Calculated properties

compound, space group, theory, E_form [eV per atom], experimental value
In2BiPo2, P-3m1, r2SCAN+rVV10, -0.22, -
ZrYLu2N4, No. 123, r²SCAN, -2.01, -
Zn3Pt3BaSi2, No. 63, PBEsol, -0.62, -
NaYbTeBr, P4/mmm, r2SCAN+rVV10, -1.74, -
Ca3N2, I4/mmm, r²SCAN, -0.66, Ca3N2 (Ia-3): formation enthalpy = -103.2 kcal/mol
KWMoO6, F-43m, PBE, -2.08, -
ScUO4, P4/mmm, r²SCAN, -3.64, -
sodium triborate, No. 9, r²SCAN, -2.51, "Na2B6O10 (phase not stated): formation enthalpy = -1094.7 kcal/mol (polycrystal, 298 K, solution calorimetry)"